First-principles data

compound & system & method & remark & result \\
\hline
H$_{2}$F$_{3}$⁻-induced splitting of the Si–N bond of the water-solvated silicon nitride cluster Si(NH$_{2}$)$_{3}$-NH$_{2}$ & extra explicit waters: 3, etchant: 1 M, mechanism: associative & PBE0-D3(BJ)/SMD//B3LYP-D4 & this method missed its lab check; the change with temperature is unreliable; ωB97M-V's Si-N barriers are far below those from measured etch rates & base-10 logarithm of the per-bond Eyring rate in s⁻¹ at 80 °C and an etchant concentration of 1 mol L⁻¹ 9.3 \\
aqueous cleavage of the Ge-O bond of Ge(OH)3-OSiH3 (a cluster model of SiGe's oxide) by H2O2 (keeping its O-O bond) & extra explicit waters: 3, etchant: 1 M, mechanism: associative & PBE0-D3(BJ)/SMD//B3LYP-D4 & this method missed its lab check; the change with temperature is unreliable & base-10 logarithm of the per-bond Eyring rate in s⁻¹ at 80 °C and an etchant concentration of 1 mol L⁻¹ 0.7 \\
SiF$_{3}$–CH$_{3}$ + H$_{3}$O⁺(aq) (Si–C acid hydrolysis, low-k OSG cluster model) & extra explicit waters: 3, etchant: 1 M, mechanism: associative & r2SCAN-D4/SMD//B3LYP-D4 & this method missed its lab check; the change with temperature is unreliable; probably too high, as the hydronium must stay beside the bond & base-10 logarithm of the per-bond Eyring rate in s⁻¹ at 80 °C and an etchant concentration of 1 mol L⁻¹ -13.2; base-10 logarithm of the per-bond Eyring rate in s⁻¹ at 160 °C and an etchant concentration of 1 mol L⁻¹ -10.4 \\
In–O bond cleavage in In(OH)$_{2}$(H$_{2}$O)-OIn(OH)$_{2}$(H$_{2}$O) (a cluster model of In$_{2}$O$_{3}$) by H$_{2}$PO$_{4}$⁻ in aqueous solution & 3 additional explicit waters, etchant concentration 1 mol/L, via initial coordination of the entering group to the metal & r2SCAN-D4/SMD//B3LYP-D4 & this method missed its lab check; the change with temperature is unreliable; the metal has fewer neighbors than in many solids, so may react far more easily than its film; the metal may hold too few waters; ωB97M-V's barriers on metals are below measured ones; forms with a further bridge, which can be much lower, were left out & base-10 logarithm of the per-bond Eyring rate in s⁻¹ at 80 °C and an etchant concentration of 1 mol L⁻¹ 5.9; base-10 logarithm of the per-bond Eyring rate in s⁻¹ at 160 °C and an etchant concentration of 1 mol L⁻¹ 7.1 \\
aqueous oxidation of the Si-Si bond of SiH(OSiH3)2-SiH3 (a cluster model of silicon's native oxide) by peracetic acid & 3 extra explicit H2O, [etchant] = 1 M, multistep oxidation pathway & ωB97M-V/C-PCM//B3LYP-D4 & this method missed its lab check; the change with temperature is unreliable & base-10 logarithm of the per-bond Eyring rate in s⁻¹ at 80 °C and an etchant concentration of 1 mol L⁻¹ -2.4 \\
the aqueous oxidation of the Si-H bond of SiH(GeH3)F-H (a cluster model of SiGe) by HO2⁻ & 3 further explicit waters, etchant at 1 mol/L, multistep oxidation & PBE0-D3(BJ)/SMD//B3LYP-D4 & this method missed its lab check; the change with temperature is unreliable & base-10 logarithm of the per-bond Eyring rate in s⁻¹ at 80 °C and an etchant concentration of 1 mol L⁻¹ 4.7 \\
reaction of HF(aq) with the low-k SiOCH model cluster SiF$_{3}$-CH$_{3}$ that cleaves the Si–C bond & 1 further explicit water, etchant at 1 mol/L, associative path & ωB97M-V/C-PCM//B3LYP-D4 & this method missed its lab check; the change with temperature is unreliable & base-10 logarithm of the per-bond Eyring rate in s⁻¹ at 80 °C and an etchant concentration of 1 mol L⁻¹ -11.8 \\
aqueous Si–N bond cleavage in Si(NHSiH$_{3}$)$_{3}$-NH$_{2}$ (Si3N4 cluster model) by H2O with the assistance of NH$_{3}$ & extra explicit waters: 3, etchant: 1 M, mechanism: associative & r2SCAN-D4/SMD//B3LYP-D4 & this method missed its lab check; the change with temperature is unreliable; ωB97M-V's Si-N barriers are far below those from measured etch rates & base-10 logarithm of the per-bond Eyring rate in s⁻¹ at 80 °C and an etchant concentration of 1 mol L⁻¹ 2.8 \\
the aqueous oxidation of the Si-H bond of Si(SiH3)3-H (a cluster model of silicon) by ClO⁻ & 3 further explicit waters, etchant at 1 mol/L, multistep oxidation & LC-ωPBE-D3(BJ)/SMD//B3LYP-D4 & this method missed its lab check; the change with temperature is unreliable & base-10 logarithm of the per-bond Eyring rate in s⁻¹ at 80 °C and an etchant concentration of 1 mol L⁻¹ -7.0 \\
Si–C bond hydrolysis of the low-k SiCOH model cluster Si(OSiH$_{3}$)(OH)$_{2}$-CH$_{3}$ in liquid water & associative reaction in pure water with 3 more waters included explicitly & ωB97M-V/C-PCM//B3LYP-D4 & this method missed its lab check; the change with temperature is unreliable; a lower path may exist & per-bond log10 TST rate (rate in s⁻¹) in water alone at T = 80 °C -19.0; per-bond log10 TST rate (rate in s⁻¹) in water alone at T = 160 °C -14.8 \\
the aqueous cleavage of the Si-N bond of Si(NHSiH3)2(NH2)-NHSiH3 (a cluster model of silicon nitride) by HF & 3 further explicit waters, etchant at 1 mol/L, associative path & PBE0-D3(BJ)/SMD//B3LYP-D4 & this method missed its lab check; the change with temperature is unreliable; probably overstates the barrier, as another protonated group would leave first; ωB97M-V's Si-N barriers are far below those from measured etch rates & base-10 logarithm of the per-bond Eyring rate in s⁻¹ at 80 °C and an etchant concentration of 1 mol L⁻¹ 3.7 \\
the aqueous cleavage of the Ge-O bond of Ge(OH)2F-OSiH3 (a cluster model of SiGe's oxide) by HF with H3O⁺ & 3 further explicit waters, etchant at 1 mol/L, its parts already together, associative path & r2SCAN-D4/SMD//B3LYP-D4 & this method missed its lab check; the change with temperature is unreliable & log10 of the per-bond transition state theory rate in s⁻¹ at 80 °C with 1 M preformed etchant complex 6.4 \\